Formula & Symmetry & Case & Method & Largest shift of a host atom [Å] \\
\hline
orthorhombic Ag$_3$Au & Cmmm, orthorhombic & neutral N interstitial defect (N$_{i}$), 32 atoms per supercell & DFT (LDA) & 0.154 \\